DFT results

At the LAK on r²SCAN geometries level, an O atom (bonded to 1 In and 2 Ga; 2.74 Å from the defect) at interstitial H (charge -1; as a hydroxyl; nearest metals Ga at 2.3 Å, Ga at 2.4 Å, Ga at 3.0 Å, Ga at 3.0 Å and Ga at 3.1 Å) in low-density amorphous InGaZnO4 (5.53 g/cm³) (remark: such values missed their lab check; a learned potential made the glass; metals trap two of the electrons, and in HSE06 such forms are almost never as stable as charge +1; includes a lasting rearrangement of the glass) shows a quadrupole coupling C_Q of ¹⁷O of 4.91 MHz.